Within MACE-MPA-0 (machine-learned potential), CO2 [Fm-3m] (at 6 GPa) (remark: doubtful: it includes the strain energy of another functional's geometry) is found to have an enthalpy difference with respect to the Cmce structure of 2770 meV/atom.
Within r2SCAN, CSe2 [P42/mnm] (at 0.5 GPa, started as P41212) (remark: doubtful: it includes the strain energy of another functional's geometry) is found to have an enthalpy difference with respect to the Cmce structure of 12.58 meV/atom.